Task: estimate the DFT-PBEsol result for NbLi₇O₆ (#146) (biaxially strained by -1% in the (0001) plane).
Answer: strain normal to the (0001) plane 0.724 %

Q: What does DFT-r2SCAN give for ordered Hf₀.₆Zr₀.₄N (#166) (at a pressure of 4 GPa)?
A: The change in volume is -1.404 %.

Q: What does DFT-r2SCAN give for Si₂CO₆ (#5)?
A: The formation energy is -2.30 eV/atom.

Q: What does rigid-ion Morse (force field) give for Sn₂TiZrBa₄O₁₂ (#139) (+2% (100) biaxial strain, out-of-plane dimension fixed)?
A: The energy relative to the unstrained cell is 12.60 meV/atom and the mean in-plane stress, positive in tension is 6.923 GPa.

Q: What does vdW-DF-cx give for WReTe4 (P-6m2)?
A: The formation energy is 0.16 eV/atom.

Task: estimate the DFT-PBE result for Cd₃Pd (#221).
Answer: density 9.650 g/cm³, mean distance to the nearest neighbour 3.000 Å, lattice constant a 4.242 Å and mean distance from the Cd site to its 12 nearest neighbours 3.000 Å

Q: What does DFT (LDA) give for a free-standing 2D crystal of ordered Hf₀.₅Zr₀.₅S₂ (uniaxial strain of +1.6% parallel to the shortest primitive vector)?
A: The ionization energy is 6.51 eV.

Task: estimate the rev-vdW-DF2 result for ZnSnS₂ (#6) (biaxially strained by -4.5% in the (010) plane).
Answer: energy relative to the unstrained cell 17.41 meV/atom and mean in-plane stress, positive in tension -2.561 GPa